Computed values

amorphous InGaZnO4 of low density (5.53 g/cm³), O atom (bonded to 2 In and 2 Ga; to 1 In and 2 Ga without the defect; 2.83 Å from the defect) at interstitial H (charge -1; as a hydroxyl; nearest metals Ga at 2.4 Å, Ga at 2.5 Å, Zn at 2.5 Å, Zn at 2.7 Å and In at 2.9 Å) by DFT-r2SCAN (remark: such values missed their lab check; a learned potential made the glass; metals trap two of the electrons, and in HSE06 such forms are almost never as stable as charge +1; includes a lasting rearrangement of the glass; the sign means little, as η is near 1) -> C_Q(¹⁷O) 2.50 MHz, quadrupolar asymmetry 0.90